Calculations on AgZnInTe3 (Cm) with GGA-PBEsol (remark: without LO-TO splitting) yield an ω_max(Γ) of 188 cm⁻¹.
Calculations on K2AgVCl6 (P-3m1) with GGA-PBEsol (remark: without LO-TO splitting) yield an ω_max(Γ) of 316 cm⁻¹.